Calculated properties

We ran PBEsol on HSE06 geometries on a hydrogen interstitial defect paired with substitutional chlorine on the carbon site in 4H-silicon carbide (space group #186) (4H, quasi-cubic C site, q = +1, S = 1/2, approx. C1 symmetry) and found that its net spin on all the C atoms is 0.27 electrons, its net spin on all the Cl atoms is 0.02 electrons, its net spin on all the H atoms is 0.00 electrons and its net spin on all the Si atoms is 0.70 electrons.